Simulation summary

| compound | system | theory | remark | transition level above valence band of amorphous In2O3 (0/-2) [eV] |
|---|---|---|---|---|
| O_i near the a-HfO2/a-In2O3 interface | in amorphous In2O3, 6.8 Å away from interface 1, relaxed coordination 1 × In + 2 × O in charge state +2 and 4 × In in charge state -2 | HISS | one site in one model; the glass itself may hold the carrier; includes a wider rearrangement of the stack; the defect moves or rebonds away from this site; its depth differs with its charge; the same calculation in HSE06 missed its lab check | 2.67 |